Simulation summary

We ran DD-RSH-CAM on Ga-site Sb (Sb(Ga)) in GaAs and found that its ZPL for capture of a valence-band hole (initial charge state +1) is 0.88 eV, its relaxation energy for hole capture in charge state +1 is 0.29 eV, its mean phonon energy Eph for capture of a hole by the +1 charge state is 24 meV, its Huang–Rhys factor S (lower bound, hole capture, q = +1) is 12.1, its ΔEb (classical, nonradiative hole capture, q = +1) is 0.30 eV and its luminescence peak if a centre of charge +1 captures a hole radiatively is 0.59 eV.
When the (11-1) surface of LuBiO3 [C2/c] (ending in O over BiO, from the bulk band edges) is calculated with HSE06 hybrid DFT, the electron affinity is 3.51 eV.
We ran r2SCAN with HSE06 band edges on a Na vacancy defect (Vac(Na)) in NaLuS₂ [R3̄m, #166] (remark: further charges may be stable) and found that its (+/-) level relative to the valence band maximum is 0.17 eV and its (+/-) level's depth below the conduction band minimum is 3.11 eV.
We ran r2SCAN meta-GGA on a Li–Zr defect pair (Liᵢ–Zr(Si)) in α-quartz SiO₂ [P3₂21, #154] (remark: the host may rearrange around Zr_Si–Li_i(-1)) and found that its (0/-) level relative to the valence band maximum is 5.41 eV.